DFT results

DFT-r2SCAN run on K2NiF4-type dicalcium silicate (I4/mmm) finished: formation energy = -3.2 eV per atom; vs measured: Ca2SiO4 (phase not stated): formation enthalpy -2328.4 kJ/mol (298 K)
DFT-PBE run on RhIrB2 (P-6m2) finished: formation energy = -0.3 eV per atom
DFT-r2SCAN run on KSb₄F₁₃ (I4̄) finished: formation energy = -2.6 eV per atom
DFT-r2SCAN run on NiPdBi₂ (Pmma) finished: formation energy = -0.1 eV per atom
r2SCAN+rVV10 run on BaMnCuP₂ (I4̄m2) finished: formation energy = -0.9 eV per atom
DFT-PBEsol run on RbBiRh₂O₆ (R3̄) finished: formation energy = -1.1 eV per atom
r2SCAN+U run on LiCrSi₂O₆ (C2/c) finished: formation energy = -2.9 eV per atom
DFT-r2SCAN run on barium thioaluminate (BaAl₂S₄) (Cccm) finished: formation energy = -1.7 eV per atom
DFT-PBE run on Rb₄LiSiO₄ (I4̄) finished: formation energy = -1.8 eV per atom
DFT-r2SCAN run on Hf₂NbN₃ (P3̄m1) finished: formation energy = -1.6 eV per atom
r2SCAN+D4 run on LaBiO₂Te (I4mm) finished: formation energy = -2.2 eV per atom
DFT-r2SCAN run on atokite (Pd₃Sn) finished: formation energy = -0.5 eV per atom
r2SCAN+rVV10 run on cubic strontium zirconate (Pm3̄m) finished: formation energy = -3.6 eV per atom; vs measured: SrZrO3 (Pnma): formation enthalpy -1767.3 kJ/mol (298 K)
DFT-r2SCAN run on YbPtZn (Pnma) finished: formation energy = -1.0 eV per atom
r2SCAN+rVV10 run on Ba₄ZnN₃F (I4mm) finished: formation energy = -1.2 eV per atom
DFT-PBE run on K₂Th₅Si₁₂ (Immm) finished: formation energy = -0.5 eV per atom
DFT-r2SCAN run on Li₃AgTe₂ (Pn3̄m) finished: formation energy = -0.9 eV per atom
r2SCAN+rVV10 run on AcBO3 (P21/m) finished: formation energy = -3.4 eV per atom
DFT-r2SCAN run on VRhAs (P6̄2m) finished: formation energy = -0.6 eV per atom
DFT-r2SCAN run on zinc sulfate (ZnSO₄) (I4̄) finished: formation energy = -1.6 eV per atom; vs measured: ZnSO4 (orthorhombic, Pnma): formation enthalpy -982.8 kJ/mol, or -1.698 eV/atom (298 K)
r2SCAN+rVV10 run on MgZnSe₂ (P4̄m2) finished: formation energy = -1.0 eV per atom
r2SCAN+rVV10 run on tungsten diphosphide (WP₂) (Cmc2₁) finished: formation energy = -0.4 eV per atom
DFT-r2SCAN run on CaAs₂O₆ (P3̄1m) finished: formation energy = -1.9 eV per atom
DFT-r2SCAN run on TbCoSn₂ (Cmcm) finished: formation energy = -0.4 eV per atom
DFT-r2SCAN run on LaNi₄B (P6/mmm) finished: formation energy = -0.4 eV per atom
r2SCAN+rVV10 run on Tl2Ti2O7 (Fd-3m) finished: formation energy = -2.2 eV per atom
DFT-r2SCAN run on lead cyanamide (PbCN₂) (Pnma) finished: formation energy = 0.1 eV per atom
DFT-PBE run on BaLu₄In₅ (P4/mmm) finished: formation energy = -0.4 eV per atom
r2SCAN+rVV10 run on PdCuPb (P6₃/mmc) finished: formation energy = 0.0 eV per atom
DFT-r2SCAN run on DyNi2BeSi (I4mm) finished: formation energy = -0.6 eV per atom
DFT-r2SCAN run on Au₃PO₄ (C2/c) finished: formation energy = -0.9 eV per atom
r2SCAN+rVV10 run on NaZr2Pt3 (Cmcm), no spin finished: formation energy = -0.8 eV per atom